Calculated properties

Q: What does PET-OMAD-S (machine-learned potential) give for HgScAu$_2$Si$_2$ (space group P$\bar{6}$m2) ((0001)-plane biaxial strain: +1.5%) (remark: without LO-TO splitting)?
A: The top zone-centre optical mode is 303 1/cm.